Calculated properties

At the HSE12 level, rhombohedral Co3Ag2PdSb6 in R-3 shows a calculated electronic band gap of 0.0 eV. According to r2SCAN, a Li dopant on a Cu site (5-fold site) in tetragonal Sr2Cu3InSn4 in P-4m2 (substituted fraction x = 1/12) has a substitutional energy of -0.3 eV.